r²SCAN predicts that EuFeO2 (space group P4/mmm, tetragonal) has a magnetic moment per atom of 0.82 μ_B/atom.